crystal & symmetry & functional & color coordinate L* & CIELAB a* & CIELAB yellow-blue coordinate b* & CIELAB chroma C* \\
\hline
Sc2Rh3Al & Cmmm, #65 & r2SCAN meta-GGA & 74 & 2 & 11 & 12 \\
SrMgAu10 & Pmmm & r2SCAN meta-GGA & 83 & -1 & 13 & 13 \\